Simulation summary

[hybrid DFT (HSE06)] Sn2Ge7Si3 [P3m1], neutral Ge vacancy (site 3 of 7), 36-atom cell (remark: doubtful: the moment doesn't fit the electron count, so bands are partly filled on this k-mesh): calculated gap between filled and empty levels = 0.000 eV, net spin moment of the cell = 2.983 μB, largest spin moment on one atom = 0.163 μB
[DFT (PBEsol)] tetragonal B2CoV [I-4m2], (100) facet, t_film = 4.4 Å: work function = 4.7 eV
[r2SCAN+rVV10] trigonal Al2LuO6Sc [P-3m1], Cl substitutional on O (Cl(O)) (site 1 of 3), 1 of 18 replaced: net spin moment of the cell = 0.987 μB, largest spin moment on one atom = 0.156 μB
[DFT-LDA] monoclinic C2MoN4Ta4W [Cm] (remark: doubtful: it includes the strain energy of another functional's geometry): formation energy = -1.1 eV/atom